formula & space group & system & functional & result \\
\hline
NbSTe & P$\bar{3}$m1 & - & DFT (PBE) & mean density of states in a window of roughly ±0.2 eV centred on E$_F$ 0.608 states/eV per atom \\
PbAl$_2$S$_4$ & Cccm & - & DFT (LDA) & calculated band-gap energy 2.41 eV \\
MnSe & P6$_3$/mmc & +0.5% [0001] uniaxial strain & DFT (LDA) & maximum local spin moment 3.675 μ_B \\
O3-type NaCrS$_2$ & - & -3% biaxial strain in (0001), no Poisson relaxation & MACE-MPA-0 (machine-learned potential) & strain energy E$_s$ 19.82 meV atom⁻¹; mean in-plane stress (negative in compression) -6.022 GPa \\